formula & case & functional & remark & energy of a triplet state above the singlet [eV] \\
\hline
a free-standing (011) film of 8 cation layers cut from monoclinic (P21/c) Hf0.5Zr0.5O2 & Hf and Zr in alternate planes, with 1 × (O added as a peroxide) on each face per 38 Å² cell & r²SCAN+rVV10 & not checked against measurements; rough & 3.4 \\